| Formula | Case | Theory | Remark | ΔE_diss(0 K) [eV] |
|---|---|---|---|---|
| the gas-phase dissociation Zn(EtCp)2 → Zn(EtCp) + EtCp | - | B2GP-PLYP-D3(BJ)//ωB97X-D3(BJ) | not checked against measurements | 2.61 |
| gas-phase dissociation Zr(OMe)4(CO) → Zr(OMe)4 + CO | - | ωB97M-V//ωB97X-D3(BJ) | not checked against measurements | 0.09 |
| the gas-phase dissociation MgFCl → MgF + Cl | - | B2GP-PLYP-D3(BJ)//ωB97X-D3(BJ) | not checked against measurements | 4.65 |
| the gas-phase dissociation Ca(O2CH) → Ca + O2CH | - | CCSD(T)//ωB97X-D3(BJ) | not checked against measurements | 4.85 |
| gas-phase bond fission of GaF(NH2) yielding Ga(NH2) + F | - | ωB97M-V//ωB97X-D3(BJ) | not checked against measurements | 3.43 |
| gas-phase bond fission of GeF3I yielding GeF2I + F | - | B2GP-PLYP-D3(BJ)//ωB97X-D3(BJ) | not checked against measurements | 5.09 |
| gas-phase dissociation Te(NHMe)2 → Te(NHMe) + NHMe | - | ωB97M-V//ωB97X-D3(BJ) | not checked against measurements | 2.01 |
| gas-phase dissociation InH2(NEt2) → InH2 + NEt2 | - | r2SCAN-D4//ωB97X-D3(BJ) | not checked against measurements | 2.41 |
| gas-phase dissociation SnMe(NMe2)3 → SnMe(NMe2)2 + NMe2 | - | r2SCAN-D4//ωB97X-D3(BJ) | not checked against measurements | 2.09 |
| the gas-phase dissociation LaO → La + O | - | r2SCAN-D4//ωB97X-D3(BJ) | not checked against measurements; includes a large, rough spin-orbit shift; an atom's spin-orbit lowering may be too small | 7.77 |
| gas-phase dissociation InMe2(NMe2) → InMe(NMe2) + CH3 | - | PBE0-D3(BJ)//ωB97X-D3(BJ) | not checked against measurements | 2.63 |
| gas-phase dissociation MoMeF4 → MoF4 + CH3 | - | B2GP-PLYP-D3(BJ)//ωB97X-D3(BJ) | not checked against measurements | 1.85 |
| gas-phase dissociation W(tBu)F5 → WF5 + tBu | - | PBE0-D3(BJ)//ωB97X-D3(BJ) | not checked against measurements | 1.65 |
| gas-phase dissociation SiF4(py) → SiF3(py) + F | py: pyridine | r2SCAN-D4//ωB97X-D3(BJ) | not checked against measurements | 5.58 |
| cleavage of the Co(SiH3)(CO)2–CO bond in gas-phase Co(SiH3)(CO)3 | - | B2GP-PLYP-D3(BJ)//ωB97X-D3(BJ) | not checked against measurements; the double hybrid and the other functionals disagree; a ground state's spin is unsure | 3.43 |
| gas-phase dissociation InH3(PMe3) → InH3 + PMe3 | - | r2SCAN-D4//ωB97X-D3(BJ) | not checked against measurements | 0.94 |
| cleavage of the SiO(OH)–OH bond in gas-phase SiO(OH)2 | - | r2SCAN-D4//ωB97X-D3(BJ) | not checked against measurements | 5.18 |
| gas-phase dissociation Rh(MeCp)(cod) → Rh(cod) + MeCp | cod: 1,5-cyclooctadiene | PBE0-D3(BJ)//ωB97X-D3(BJ) | not checked against measurements | 3.83 |
| gas-phase bond fission of SiBr2I2 yielding SiBrI2 + Br | - | r2SCAN-D4//ωB97X-D3(BJ) | not checked against measurements | 3.52 |
| splitting of MnO(g) into atomic manganese and atomic oxygen | - | r2SCAN-D4//ωB97X-D3(BJ) | not checked against measurements | 4.82 |
| gas-phase bond fission of ScH2(OH) yielding ScH(OH) + H | - | B2GP-PLYP-D3(BJ)//ωB97X-D3(BJ) | not checked against measurements | 3.02 |
| cleavage of the HfCl(NH2)2–NH2 bond in gas-phase HfCl(NH2)3 | - | CCSD(T)//ωB97X-D3(BJ) | not checked against measurements | 4.59 |
| gas-phase dissociation SnMe3(NHtBu) → SnMe2(NHtBu) + CH3 | - | ωB97M-V//ωB97X-D3(BJ) | not checked against measurements | 2.88 |
| gas-phase dissociation ZrCp(NMe2)2 → Zr(NMe2)2 + Cp | - | B2GP-PLYP-D3(BJ)//ωB97X-D3(BJ) | not checked against measurements; a ground state's spin is unsure | 4.65 |
| gas-phase bond fission of ZnCl(OH) yielding Zn(OH) + Cl | - | r2SCAN-D4//ωB97X-D3(BJ) | not checked against measurements | 4.45 |
| gas-phase bond fission of HfF3 yielding HfF2 + F | - | B2GP-PLYP-D3(BJ)//ωB97X-D3(BJ) | not checked against measurements; the spin-orbit correction may lower a closed shell slightly too much | 6.69 |
| the gas-phase dissociation CF3OCHF2 → CF3O + CHF2 | parent molecule: difluoromethyl trifluoromethyl ether | PBE0-D3(BJ)//ωB97X-D3(BJ) | not checked against measurements | 4.30 |
| the gas-phase dissociation ZnBr2 → ZnBr + Br | - | B2GP-PLYP-D3(BJ)//ωB97X-D3(BJ) | not checked against measurements | 3.77 |
| gas-phase bond fission of COF2 yielding CF2 + O | - | r2SCAN-D4//ωB97X-D3(BJ) | not checked against measurements | 6.98 |
| gas-phase bond fission of CHFCl2 yielding CFCl2 + H | - | B2GP-PLYP-D3(BJ)//ωB97X-D3(BJ) | not checked against measurements | 4.03 |
| the gas-phase dissociation Ru(allyl)Cl(CO) → Ru(allyl)(CO) + Cl | - | ωB97M-V//ωB97X-D3(BJ) | not checked against measurements | 3.89 |
| reaction Y(SH)(g) → Y(g) + SH(g) | - | r2SCAN-D4//ωB97X-D3(BJ) | not checked against measurements; an atom's spin-orbit lowering may be too small | 3.62 |